Simulation summary

HSE06 on r2SCAN geometries predicts that an O atom (bonded to 2 In and 1 Ga; 2.96 Å from the defect) at an O vacancy holding one H (charge -1; as H on metal; the missing O was bonded to 2 In and 1 Zn; nearest metals Zn at 1.8 Å, In at 2.3 Å, In at 2.3 Å, Ga at 3.2 Å and Ga at 3.7 Å) in amorphous InGaZnO4 of low density (4.75 g/cm³) (remark: such values missed their lab check; a learned potential made the glass; metals trap two of the electrons, and in HSE06 such forms are almost never as stable as charge +1; the sign means little, as η is near 1) has a ¹⁷O quadrupole coupling C_Q (eQV_zz/h) of 5.60 MHz.